Calculated properties

## AlDyO3 (Pnma), at 600 K
r2SCAN results
intragranular κ_lat along the a axis (grain size 100 nm): 3.7 W m-1 K-1
lattice thermal conductivity along the b axis within a single 100 nm grain: 4.4 W m-1 K-1
lattice thermal conductivity along the c axis within a single 100 nm grain: 4.1 W m-1 K-1

## BiScB2O6 (R-3), at 300 K
r2SCAN results
intragranular κ_lat along the a axis (grain size 100 nm): 3.9 W m-1 K-1
lattice thermal conductivity along the b axis within a single 100 nm grain: 3.9 W m-1 K-1
lattice thermal conductivity along the c axis within a single 100 nm grain: 2.9 W m-1 K-1

## Al4GeO8 (C2/m), at 600 K
r2SCAN results
intragranular κ_lat along the a axis (grain size 100 nm): 5.4 W m-1 K-1
lattice thermal conductivity along the b axis within a single 100 nm grain: 15 W m-1 K-1
lattice thermal conductivity along the c axis within a single 100 nm grain: 6.2 W m-1 K-1

## NbOI3 (C2), at 300 K
r²SCAN+rVV10 results
intragranular κ_lat along the a axis (grain size 100 nm): 0.36 W m-1 K-1
lattice thermal conductivity along the b axis within a single 100 nm grain: 6.5 W m-1 K-1
lattice thermal conductivity along the c axis within a single 100 nm grain: 0.37 W m-1 K-1

## theta-Al2O3 (C2/m), at 300 K
r2SCAN results
intragranular κ_lat along the a axis (grain size 100 nm): 15 W m-1 K-1
lattice thermal conductivity along the b axis within a single 100 nm grain: 34 W m-1 K-1
lattice thermal conductivity along the c axis within a single 100 nm grain: 17 W m-1 K-1

## VAl2GaO6 (R3), at 300 K
r²SCAN+U results
intragranular κ_lat along the a axis (grain size 100 nm): 7.2 W m-1 K-1
lattice thermal conductivity along the b axis within a single 100 nm grain: 7.2 W m-1 K-1
lattice thermal conductivity along the c axis within a single 100 nm grain: 7.6 W m-1 K-1

## MnBiSbO6 (P-31c), at 600 K
r²SCAN+U results
intragranular κ_lat along the a axis (grain size 100 nm): 2.8 W m-1 K-1
lattice thermal conductivity along the b axis within a single 100 nm grain: 2.8 W m-1 K-1
lattice thermal conductivity along the c axis within a single 100 nm grain: 2.2 W m-1 K-1

## SnZnAs2 (P-4m2), at 600 K
r²SCAN+rVV10 results
intragranular κ_lat along the a axis (grain size 100 nm): 5.2 W m-1 K-1
lattice thermal conductivity along the b axis within a single 100 nm grain: 5.2 W m-1 K-1
lattice thermal conductivity along the c axis within a single 100 nm grain: 4.1 W m-1 K-1

## InPSe3S (P1), at 300 K
r²SCAN+rVV10 results
intragranular κ_lat along the a axis (grain size 100 nm): 1.4 W m-1 K-1
lattice thermal conductivity along the b axis within a single 100 nm grain: 1.4 W m-1 K-1
lattice thermal conductivity along the c axis within a single 100 nm grain: 1.6 W m-1 K-1

## In2Se3 (R-3c), at 300 K
r²SCAN+rVV10 results
intragranular κ_lat along the a axis (grain size 100 nm): 1.4 W m-1 K-1
lattice thermal conductivity along the b axis within a single 100 nm grain: 1.4 W m-1 K-1
lattice thermal conductivity along the c axis within a single 100 nm grain: 1.6 W m-1 K-1

## β-Ti2Se, at 600 K
r2SCAN results
remark: metallic, and in good metals electrons carry most of the heat; the lattice part leaves out scattering by electrons, so may be too high
intragranular κ_lat along the a axis (grain size 100 nm): 2.3 W m-1 K-1
lattice thermal conductivity along the b axis within a single 100 nm grain: 4.4 W m-1 K-1
lattice thermal conductivity along the c axis within a single 100 nm grain: 2.8 W m-1 K-1

## BaZnP2O7 (P-1), at 600 K
r2SCAN results
intragranular κ_lat along the a axis (grain size 100 nm): 1.2 W m-1 K-1
lattice thermal conductivity along the b axis within a single 100 nm grain: 0.69 W m-1 K-1
lattice thermal conductivity along the c axis within a single 100 nm grain: 0.99 W m-1 K-1